GLLB-SC gives post-perovskite CaO3Pt (+2.25% shear deformation between [100] and [010]) a mh* (harmonic average over directions) of 2.420 m_0.

AM05 gives NiAs-type AuSn (+1.5% axial strain in the [0001] direction) a mean density of states in a window of roughly ±0.2 eV centred on EF of 0.335 states/eV per atom and a Fermi velocity averaged over the Fermi surface of 11.64 10⁵ m/s.

GFN1-xTB (tight binding) gives GaB3N3P (space group Amm2) (remark: doubtful: it relaxed to a cell whose proportions differ from the given one's by over 8%) a volume of 13.9 Å³ per atom.

DFT (r2SCAN) gives orthorhombic As2Ba2Sn (space group #71) a calculated E_gap of 0.00 eV.